Calculated properties

At the transition-state theory on optB88-vdW//r2SCAN+rVV10 (no better than guessing on published processes) level, the initial uptake of bis(acetylacetonato)dicarbonylruthenium after the inhibitor aniline (100 Pa; a layer with a one-molecule gap in each cell wherever it stays) on clean Ru(0001) vs. amorphous SiO<sub>2</sub> with 4.1 OH/nm² (p<sub>precursor</sub> = 10 Pa) (remark: r2SCAN+rVV10 missed its lab check on sticking probabilities; first steps on ideal surfaces, not a film's selectivity; one patch of a glass that a learned potential made; the limits are for a further step that takes 1 s or no time; the slab has a lower form; this approach missed its lab check on selectivity; uptake on Ru(0001) may be too high; uptake on SiO2 is rough) shows a lower limit of the common logarithm of the Ru(0001)-to-SiO<sub>2</sub> uptake-rate ratio at 150 °C of 0.0 and an orders of magnitude by which uptake on Ru(0001) is faster than on SiO<sub>2</sub> at 150 °C, upper limit of 7.6.